Calculated properties

Within GGA-PBEsol, Al3PSb2 (Cmc21) is found to have a heat of formation of -0.25 eV per atom.